DFT results

We ran r²SCAN+rVV10 on CaTiFe4P4 (Amm2) and found that its density ρ is 5.19 g/cc, its cohesive energy per atom is 4.74 eV per atom and its DOS at the Fermi level is 0.406 per eV per atom. We ran r²SCAN+rVV10 on Cs4FeN2I2 (Immm) and found that its density ρ is 3.98 g/cc, its formation energy ΔE_cp relative to the most competing phases is 114 meV/atom and its cohesive energy per atom is 3.07 eV per atom. We ran LAK on the strontium calcium silicide SrCaSi (Pnma, no. 62) and found that its density ρ is 2.85 g/cc and its formation energy ΔE_cp relative to the most competing phases is -21 meV/atom. When Sc3Pd3GeAs2 (P-62m, no. 189) is calculated with r²SCAN, the density ρ is 7.32 g/cc, the formation energy ΔE_cp relative to the most competing phases is 12 meV/atom, the cohesive energy per atom is 4.93 eV per atom and the DOS at the Fermi level is 0.41 per eV per atom. We ran GGA-PBE on the lutetium nickel zinc silicide Lu2Ni3ZnSi4 (Ibam, no. 72) and found that its density ρ is 7.79 g/cc, its formation energy ΔE_cp relative to the most competing phases is 46 meV/atom, its cohesive energy per atom is 4.87 eV per atom and its DOS at the Fermi level is 0.30 per eV per atom. When the lutetium rhenium boride LuReB4 (Cmmm, no. 65) is calculated with r²SCAN, the density ρ is 11.18 g/cc, the cohesive energy per atom is 6.74 eV per atom and the DOS at the Fermi level is 0.302 per eV per atom. When BaZn2(PO4)2 (P321) is calculated with DFT-LDA, the density ρ is 4.03 g/cc. We ran r²SCAN+rVV10 on the calcium copper germanide CaCu2Ge2 (I4/mmm, no. 139) and found that its density ρ is 6.10 g/cc, its formation energy ΔE_cp relative to the most competing phases is -46 meV/atom, its cohesive energy per atom is 4.14 eV per atom and its DOS at the Fermi level is 0.29 per eV per atom. When the potassium zinc hydride K3ZnH5 (I4/mcm, no. 140) is calculated with r²SCAN+rVV10, the density ρ is 2.07 g/cc, the formation energy ΔE_cp relative to the most competing phases is -2 meV/atom and the cohesive energy per atom is 2.12 eV per atom. When Zn(OH)2·H2O (Pc, no. 7) is calculated with r²SCAN, the density ρ is 3.06 g/cc, the formation energy ΔE_cp relative to the most competing phases is 37 meV/atom and the cohesive energy per atom is 3.57 eV per atom. When Na2FeSiS4 (I222) is calculated with r²SCAN, the density ρ is 1.99 g/cc, the formation energy ΔE_cp relative to the most competing phases is 81 meV/atom and the cohesive energy per atom is 3.86 eV per atom. When the rubidium oxide Rb2O2 (Immm, no. 71) is calculated with r²SCAN, the density ρ is 3.81 g/cc, the formation energy ΔE_cp relative to the most competing phases is -96 meV/atom and the cohesive energy per atom is 2.92 eV per atom. Experimentally, it has a density of 3.8 g/cm³ (orthorhombic, 298 K). When Li6SrON2 (R3m, no. 160) is calculated with r²SCAN, the density ρ is 2.81 g/cc, the formation energy ΔE_cp relative to the most competing phases is 37 meV/atom and the cohesive energy per atom is 3.30 eV per atom. When HgIn2Se4 (I-4) is calculated with r²SCAN+rVV10, the density ρ is 6.20 g/cc and the cohesive energy per atom is 2.98 eV per atom. As measured, it has a density of 6.3 g/cm³ (defect chalcopyrite). We ran r²SCAN+rVV10 on C8P4S3 (Cm, no. 8) and found that its density ρ is 1.89 g/cc, its formation energy ΔE_cp relative to the most competing phases is 23 meV/atom, its cohesive energy per atom is 5.72 eV per atom and its DOS at the Fermi level is 0.00 per eV per atom. When Ba2ZrTcO6 (I4/mcm) is calculated with r²SCAN, the density ρ is 6.64 g/cc, the formation energy ΔE_cp relative to the most competing phases is 9 meV/atom and the cohesive energy per atom is 6.30 eV per atom. We ran r²SCAN on LaMnFeSi2 (I-4m2) and found that its density ρ is 5.74 g/cc, its formation energy ΔE_cp relative to the most competing phases is 24 meV/atom, its cohesive energy per atom is 4.78 eV per atom and its DOS at the Fermi level is 0.20 per eV per atom. When U2Pt2Sn intermetallic (P4/mbm, no. 127) (no spin) is calculated with r²SCAN, the density ρ is 15.32 g/cc, the cohesive energy per atom is 5.61 eV per atom and the DOS at the Fermi level is 1.825 per eV per atom. When Ti2CO (C2/m) is calculated with r²SCAN, the density ρ is 5.15 g/cc, the formation energy ΔE_cp relative to the most competing phases is 21 meV/atom, the cohesive energy per atom is 6.89 eV per atom and the DOS at the Fermi level is 0.34 per eV per atom. When the uranium oxide UO3 (P2/m, no. 10) is calculated with r²SCAN, the density ρ is 6.27 g/cc, the formation energy ΔE_cp relative to the most competing phases is 12 meV/atom and the cohesive energy per atom is 6.72 eV per atom. When UO3 (ϑ, hexagonal) is measured, the density is 7.37 g/cm³ (X-ray density, X-ray diffraction). When V4O3F2 (P-3m1) is calculated with r²SCAN+U+rVV10, the density ρ is 5.02 g/cc and the formation energy ΔE_cp relative to the most competing phases is 44 meV/atom. When Sr2Ru2GeN (Immm, no. 71) is calculated with r²SCAN, the density ρ is 6.11 g/cc, the formation energy ΔE_cp relative to the most competing phases is 39 meV/atom, the cohesive energy per atom is 4.65 eV per atom and the DOS at the Fermi level is 0.46 per eV per atom. When ZrAuAl intermetallic (P6_3/mmc, no. 194) is calculated with r²SCAN, the density ρ is 9.44 g/cc, the formation energy ΔE_cp relative to the most competing phases is 13 meV/atom, the cohesive energy per atom is 4.91 eV per atom and the DOS at the Fermi level is 0.56 per eV per atom. When Rh2ZrAl intermetallic (Fm-3m, no. 225) is calculated with r²SCAN, the density ρ is 8.61 g/cc, the formation energy ΔE_cp relative to the most competing phases is 21 meV/atom and the DOS at the Fermi level is 0.86 per eV per atom. We ran r²SCAN+rVV10 on GeO2 (P4_12_12, no. 92) and found that its density ρ is 4.14 g/cc, its formation energy ΔE_cp relative to the most competing phases is 123 meV/atom and its cohesive energy per atom is 5.03 eV per atom. In experiments on GeO2 (phase not stated), the density is 4.25 g/cm³ and the cohesive energy is 340.9 kcal/mol (atomization energy per formula unit). We ran r²SCAN+U on the zinc manganese chromium oxide ZnMnCrO4 (C2/c, no. 15) and found that its density ρ is 5.33 g/cc and its formation energy ΔE_cp relative to the most competing phases is 10 meV/atom. Measurements on ZnMnCrO4 (I41/amd) find a density of 5180 kg/m³. When CrSeCl (I4_1md, no. 109) is calculated with GGA-PBE, the density ρ is 4.13 g/cc and the cohesive energy per atom is 3.54 eV per atom. We ran r²SCAN on Sm6Mo5Te28 (Cm) and found that its density ρ is 6.93 g/cc, its formation energy ΔE_cp relative to the most competing phases is 6 meV/atom and its DOS at the Fermi level is 0.12 per eV per atom. We ran r²SCAN on the lutetium cobalt germanide Lu2Co9Ge8 (P6/mmm, no. 191) and found that its density ρ is 9.62 g/cc, its formation energy ΔE_cp relative to the most competing phases is 30 meV/atom, its cohesive energy per atom is 4.60 eV per atom and its DOS at the Fermi level is 0.28 per eV per atom. When MgHgSiTe4 (I-4) is calculated with r²SCAN, the density ρ is 5.50 g/cc, the formation energy ΔE_cp relative to the most competing phases is 23 meV/atom and the cohesive energy per atom is 2.66 eV per atom. When CeB2C (R-3m, no. 166) is calculated with r²SCAN, the density ρ is 6.06 g/cc, the formation energy ΔE_cp relative to the most competing phases is -29 meV/atom, the cohesive energy per atom is 6.59 eV per atom and the DOS at the Fermi level is 0.54 per eV per atom. We ran r²SCAN on Sc5OsSn3 intermetallic (P6_3/mcm, no. 193) and found that its density ρ is 6.47 g/cc, its formation energy ΔE_cp relative to the most competing phases is 43 meV/atom, its cohesive energy per atom is 4.87 eV per atom and its DOS at the Fermi level is 0.52 per eV per atom.